First-principles data

r2SCAN-D4//PBE0-D3(BJ) run on gas-phase reaction Cd(OH) → Cd + OH (remark: not checked against measurements) finished: enthalpy of bond dissociation at 298 K = 152.5 kJ/mol
r2SCAN-D4//PBE0-D3(BJ) run on gas-phase reaction Rh(Me-amd)3 → Rh(Me-amd)2 + Me-amd, Me-amd: N,N'-dimethylacetamidinato (remark: not checked against measurements) finished: enthalpy of bond dissociation at 298 K = 232.4 kJ/mol
r2SCAN-D4//PBE0-D3(BJ) run on gas-phase reaction IrCl(CO)2 → IrCl(CO) + CO (remark: not checked against measurements; spin-orbit coupling is treated only roughly) finished: enthalpy of bond dissociation at 298 K = 287.4 kJ/mol
r2SCAN-D4//PBE0-D3(BJ) run on the gas-phase reaction Ga(SMe)3 → Ga(SMe)2 + SMe (remark: not checked against measurements) finished: enthalpy of bond dissociation at 298 K = 313.0 kJ/mol
ωB97M(2)//PBE0-D3(BJ) run on gas-phase reaction SeCl(NEt2) → SeCl + NEt2 (remark: not checked against measurements) finished: enthalpy of bond dissociation at 298 K = 237.5 kJ/mol
ωB97M(2)//PBE0-D3(BJ) run on the gas-phase reaction BiMe2(NHMe) → BiMe2 + NHMe (remark: not checked against measurements) finished: enthalpy of bond dissociation at 298 K = 210.9 kJ/mol
ωB97M(2)//PBE0-D3(BJ) run on gas-phase reaction PtCpMe3 → PtMe3 + Cp (remark: not checked against measurements; far from the other functionals) finished: enthalpy of bond dissociation at 298 K = 344.0 kJ/mol
CCSD(T)//PBE0-D3(BJ) run on gas-phase reaction CuCl(C2Me2) → CuCl + butyne, C2Me2: 2-butyne, butyne: 2-butyne finished: enthalpy of bond dissociation at 298 K = 187.1 kJ/mol